Computed values

Q: What does DFT-LDA give for Ir4NiPt3Rh6 (P1) (remark: doubtful: it includes the strain energy of another functional's geometry)?
A: The mixing enthalpy with respect to C2/m Ir2Rh3Pt2 and C2/m Ir2Rh3Ni2 is 3.253 meV atom⁻¹.

Task: estimate the BEEF-vdW result for MnNi5RhTa (Pmmm).
Answer: net spin moment 0.6 μB/atom

Q: What does r2SCAN+D3(BJ) give for a sheet of Te2Se (R3m) (1 layer)?
A: The avg. NN distance rNN is 2.886 Å, the vertical distance between the top and bottom atoms is 3.446 Å and the a is 4.068 Å.

Q: What does HSE give for a Bi dopant on a Ti site (Bi(Ti)) in Hf2O8SiTi (I-4m2) (1 in 4) (remark: doubtful: it includes the strain energy of another functional's geometry)?
A: The ΔE_sub is 9.0 eV.

Task: estimate the r²SCAN result for Co3Cu6Ni (C2).
Answer: volume 11 Å³ per atom

Q: What does optB88-vdW give for a Zn dopant on an Au site (Zn(Au)) in AuBi6Pd3Sb2 (R-3) (1 in 4)?
A: The density of states within about 0.4 eV of the Fermi energy is 0.443 states/eV per atom.

Task: estimate the DFT-LDA result for a neutral vacant Y site (Va(Y)) in In3N4Y (Pm-3m) (32-atom cell) (remark: doubtful: the average over energy may be far from the value at the Fermi level itself, and can even change the other way).
Answer: density of states within about 0.4 eV of the Fermi energy 0.569 states/eV per atom

Q: What does GGA-PBEsol give for the CoPt (10-10) surface (P-3m1) (6.9 Å film) (remark: doubtful: the cells may differ in a second way, such as a distortion that only some of them made, so their differences needn't come from the stated change)?
A: The density of states within about 0.2 eV of the Fermi energy is 1.210 states/eV per atom, the spin polarization near the Fermi level is -48.61 % and the largest atomic spin magnetic moment is 1.951 μB.

Task: estimate the DFT-LDA result for the AlP3 (10-11) surface (R-3m) (10.2 Å film).
Answer: computed E_gap 0.5 eV

Task: estimate the GGA-PBEsol result for LiNaS4SbSc (P2/m).
Answer: K0 52 GPa

Q: What does HSE06@PBE give for a neutral vacant O site (Va(O)) in double perovskite Ba2CdO6W (30-atom cell)?
A: The computed energy gap between occupied and unoccupied states is 2.103 eV.

Task: estimate the HSE result for a P dopant on a Sb site (P(Sb)) in Al7As5Sb2 (I-4m2) (1 in 4).
Answer: computed widest band gap in the vicinity of the Fermi level 1.618 eV and computed energy gap between occupied and unoccupied states 1.618 eV